When an O atom (in C6H19BHfN3O2; bonded to B and Hf; accepting an H bond from O) of the adsorbed product of the step B-O-H* + Hf(NMe2)4 → B-O-Hf(NMe2)3* + HNMe2 (earlier: BCl3 binds at O-H and loses Cl as HCl, then H2O replaces the grafted group's Cl with OH, releasing HCl (twice)) on α-cristobalite SiO2(101) with 4.9 single silanols per nm² (coverage 0.61 per nm²) is calculated with HSE06 ΔSCF on r²SCAN+rVV10 geometries (remark: its lab check passed, but had no case like this; the product may have lower forms), the O 1s core-level binding energy (CLBE, from the surface's pre-adsorption vacuum level, aligned to one measured peak) is 536.83 eV and the O 1s relative binding energy (substrate line set to zero) is -1.13 eV.

We ran ωB97M-V/C-PCM//B3LYP-D4 on the aqueous cleavage of the Si-Si bond of Si(SiH3)F2-SiH3 (a cluster model of silicon) by NH3 (3 further explicit waters, etchant at 1 mol/L, associative path) (remark: this method missed its lab check; the change with temperature is unreliable) and found that its log10 k (Eyring, per bond, k in s⁻¹, 80 °C, 1 M etchant) is -3.5.

When an N vacancy near the heterointerface of Al₀.₂₅Ga₀.₇₅N grown pseudomorphically on GaN(0001) (6.2 Å into the GaN from interface 2 (N-face (0001̄) GaN against Al₀.₂₅Ga₀.₇₅N), site bonded to 4 Ga) is calculated with TASK (remark: one site in one model; the same calculation in HSE06 missed its lab check), the U_eff (q = +2) is -0.17 eV, the U_eff (q = +1) is 2.81 eV and the U_eff (q = 0) is 0.04 eV.

When a Ti atom (bonded to 4 O) of gaseous tetraethoxotitanium (Ti(OEt)4) (free molecule) is calculated with PBEsol ΔSCF on r²SCAN+rVV10 geometries (remark: its calibration, in a metal, may not carry over; less sure for a transition metal in a compound), the Ti 2p3/2 core ionization energy (vacuum-level reference, calibrated using one measured peak) is 462.12 eV.